{"formula": "monoclinic Sr2Ag2Ga", "sg": "C2/c, No. 15", "case": "(100) surface plane, 10.0 Å thick", "xc": "SOGGA", "remark": "doubtful: it includes the strain energy of another functional's geometry", "surface energy per unit area [J m-2]": 0.66}
{"formula": "trigonal In3Sb2", "sg": "P-3m1, No. 164", "case": "(10-10) surface plane, 4.2 Å thick", "xc": "r2SCAN+SOC", "surface energy per unit area [J m-2]": 0.58}
{"formula": "LuZn2", "sg": "Imma", "case": "(110) surface, 9.1 Å film", "xc": "r2SCAN+SOC", "remark": "doubtful: it includes the strain energy of another functional's geometry", "surface energy per unit area [J m-2]": 1.58}
{"formula": "tetragonal Sc2RuIn", "sg": "P4/mmm, No. 123", "case": "(110) surface plane, 4.6 Å thick", "xc": "r2SCAN meta-GGA", "surface energy per unit area [J m-2]": 1.45}
{"formula": "cubic ScPdNiGa", "sg": "F-43m, No. 216", "case": "(110) surface plane, 10.9 Å thick", "xc": "SevenNet-l3i5 (machine-learned potential)", "surface energy per unit area [J m-2]": 0.94}
{"formula": "orthorhombic NaNpCO5", "sg": "Pmn21, No. 31", "case": "(100) surface plane, 4.9 Å thick", "xc": "LDA+U", "remark": "doubtful: it includes the strain energy of another functional's geometry", "surface energy per unit area [J m-2]": 0.96}
{"formula": "Ni5Ge", "sg": "Cmme", "case": "(110) surface, 4.0 Å film", "xc": "r2SCAN meta-GGA", "surface energy per unit area [J m-2]": 1.80}
{"formula": "monoclinic LaRhGe", "sg": "C2/m, No. 12", "case": "(001) surface plane, 10.4 Å thick", "xc": "HSE06 hybrid DFT", "remark": "doubtful: it includes the strain energy of another functional's geometry", "surface energy per unit area [J m-2]": 0.84}